Computed values

Compound; Space group; Functional; Volume [Å³ per atom]
Sn₂Cs₃Br₉; P3m1; r²SCAN+rVV10; 35.9
InGaS3; Ama2; r²SCAN+rVV10; 23.4